{"formula": "the reaction CH2C* → CH2* + C* on Al-terminated RuAl(100)", "xc": "rev-vdW-DF2", "C···C distance in the TS, breaking bond [angstrom]": 2.25, "rigid-slab imaginary frequency at the first-order saddle point, given as a positive number [1/cm]": 330, "net atomic Bader charges summed over the adsorbate in the transition state [e]": -2.93, "zero-point energy contribution to the forward activation barrier [eV]": -0.09}
{"formula": "CHCCH(a) → CHC(a) + CH(a) on the molybdenum (321) surface", "xc": "rev-vdW-DF2", "C···C distance in the TS, breaking bond [angstrom]": 2.02, "rigid-slab imaginary frequency at the first-order saddle point, given as a positive number [1/cm]": 322, "net atomic Bader charges summed over the adsorbate in the transition state [e]": -1.98, "zero-point energy contribution to the forward activation barrier [eV]": -0.06}
{"formula": "the reaction CHCHCHCHC* → CHCHCHC* + CH* on Ir(111)", "xc": "rev-vdW-DF2", "C···C distance in the TS, breaking bond [angstrom]": 1.88, "rigid-slab imaginary frequency at the first-order saddle point, given as a positive number [1/cm]": 410, "net atomic Bader charges summed over the adsorbate in the transition state [e]": -0.63, "zero-point energy contribution to the forward activation barrier [eV]": -0.09}
{"formula": "carbon-depositing step CCHCHCHC* → CHCHCHC* + C* on the (111) face of rhodium", "xc": "rev-vdW-DF2", "C···C distance in the TS, breaking bond [angstrom]": 2.31, "rigid-slab imaginary frequency at the first-order saddle point, given as a positive number [1/cm]": 150, "net atomic Bader charges summed over the adsorbate in the transition state [e]": -0.70, "zero-point energy contribution to the forward activation barrier [eV]": -0.07}
{"formula": "the reaction ring-C6* → chain-C6* on Si-terminated PtSi(011) (axes b < a < c)", "case": "chain-C6: a chain of bare carbon atoms, ring-C6: a ring of bare carbon atoms", "xc": "rev-vdW-DF2", "remark": "the surface itself rearranges", "C···C distance in the TS, breaking bond [angstrom]": 1.90, "rigid-slab imaginary frequency at the first-order saddle point, given as a positive number [1/cm]": 439, "net atomic Bader charges summed over the adsorbate in the transition state [e]": -2.64, "zero-point energy contribution to the forward activation barrier [eV]": -0.05}
{"formula": "reaction cyclo[CCHCHCHCH]* → CHCHCHCCH* on Si-terminated MnP-type RhSi(011) (axes b < a < c)", "xc": "rev-vdW-DF2", "C···C distance in the TS, breaking bond [angstrom]": 2.27, "rigid-slab imaginary frequency at the first-order saddle point, given as a positive number [1/cm]": 299, "net atomic Bader charges summed over the adsorbate in the transition state [e]": -1.24, "zero-point energy contribution to the forward activation barrier [eV]": -0.08}
{"formula": "the reaction CHC* → CH* + C* on Ni(111)", "xc": "rev-vdW-DF2", "C···C distance in the TS, breaking bond [angstrom]": 1.96, "rigid-slab imaginary frequency at the first-order saddle point, given as a positive number [1/cm]": 401, "net atomic Bader charges summed over the adsorbate in the transition state [e]": -0.78, "zero-point energy contribution to the forward activation barrier [eV]": -0.05}
{"formula": "carbon-depositing step CH2C(C)C(C)CHCHCC* → CH2C(C)C(C)CHCHC* + C* on the (0001) face of ruthenium", "xc": "rev-vdW-DF2", "C···C distance in the TS, breaking bond [angstrom]": 1.99, "rigid-slab imaginary frequency at the first-order saddle point, given as a positive number [1/cm]": 377, "net atomic Bader charges summed over the adsorbate in the transition state [e]": -1.86, "zero-point energy contribution to the forward activation barrier [eV]": -0.04}